Crystal	Symmetry	System	Functional	Remark	Result
reaction Ru(dmbd)(CO)3* → Ru(CH3C(CH)C(CH2)CH3)(CO)3* + H* on Ru(0001) precovered with 7.5 O per nm²	-	1.59 nm² cell, dmbd: 2,3-dimethylbutadiene	r2SCAN+rVV10//rev-vdW-DF2	the same calculation in rev-vdW-DF2 missed its lab check on clean surfaces' barriers	transition-state level on the energy profile, with the gas-phase reactant as zero -1.90 eV
a-SiO2 with an OH site density of 4.1 sites/nm²	-	MoO2Cl2 adsorbed on a full inhibitor layer of trimethoxy(phenyl)silane (bound by SiPh(OMe)3 + H* → SiC8H11O2* + CH4O; 2.1 per nm²), less one molecule per cell,, 1.45 nm² cell, gas at 10 Pa	transition-state theory on ωB97M-V//r2SCAN+rVV10	not checked against measurements; one patch of a glass that a learned potential made; the reference layer relaxed to a lower form; the slab has a lower form; with estimated vibrations	base-10 logarithm of the equilibrium fractional coverage of the intact adsorbate at 400 °C, without reactions -6.0
HCOOH/Mo(110) with 1.7 preadsorbed C6H5C2H5 per nm²	-	1.75 nm² cell, PhEt: ethylbenzene	optB88-vdW//rev-vdW-DF2	the same calculation in rev-vdW-DF2 missed its lab check on clean surfaces; the search may have missed a lower arrangement of the layer	chemisorption or physisorption energy (negative if bound) -1.77 eV
InGaZnO4	P2/m	Li on Zn's site next to Si on Ga's site, with its cations ordered, in its lowest form at each charge	HSEsol	not checked against measurements	relaxation volume of the defect with charge 0 -4.9 Å^3; biaxial strain coefficient of the formation energy, (001) plane, tensile strain positive, charge state q = 0 113 meV/%; dE_f/dε (uniaxial stress ∥ [100], tensile ε > 0, q = 0) 14 meV/%
single O2 molecule in an interstitial position in amorphous Ga2O3	-	at a site beside a void where it rests at charge 0 as a triplet O2 molecule, with O bonded to no metal, and O bonded to no metal	DD-PBE0	a learned potential made the glass; not checked against measurements, and a related check on crystals missed; one site in one model	effective U parameter (correlation energy) -1.52 eV
hydrogen-terminated Si(110) surface	-	band of the Ge-H stretch of GeH bonded to three Si (one mode per cell) at the reacting site before the step H* + H* → H2(g) (at two bonded surface atoms (Si-H and Ge-H)), 1.3 nm² cell	rev-vdW-DF2	not checked against measurements	absolute IR intensity A per cell (E-field perpendicular to the surface) 15 km/mol
clean Pt(111)	-	ordered monolayer of the thiol C4H10S (R-SH → RS* + ½ H2, R = butyl), 3.75 molecules per nm², 1 per cell	rev-vdW-DF2	this kind of calculation missed its lab check; such tilts were far too large	tail-group tilt (from surface normal) 52 degrees
monoclinic HfO2	P21/c	interstitial Ti, charge -1, spin 1/2, about C1 symmetry, nucleus: Ti with 6 O at 2.05 to 2.64 Å and 3 Hf at 2.51 to 2.79 Å, part of the defect and with the most spin	PBEsol on HSE06 geometries	not checked against measurements	CQ(⁴⁷Ti) 56.9 MHz